| Formula | System | Theory | Remark | Distance from the attacked Zn to the leaving O [Å] | Distance from the attacked Zn to the molecule's N [Å] | Distance from the molecule's N to the transferred H [Å] | Distance from the leaving O to the transferred H [Å] |
|---|---|---|---|---|---|---|---|
| InGaZnO4 in non-crystalline form | reaction Zn-O + NH3 → Zn-NH2 + H-O of one molecule with one Zn-O bond, at one 1.95 Å bond picked for a low transition state and for a low product, with the attacked Zn bonded to 4 O, and the leaving O to 2 Zn, 1 Ga and 1 In at angles of 90°, 104° and 157° to the bond, with the molecule beside it, before it reacts | r2SCAN+rVV10 | a learned potential made the glass; other bonds change too | 1.99 | 3.00 | 1.03 | 3.31 |